RPBE run on Pd adatom on Hf(0001) (remark: the same calculation in r2SCAN+rVV10 missed its lab check on barriers; the slab's magnetism may be an artefact) finished: activation energy for adatom hopping along the easiest direction = 0.261 eV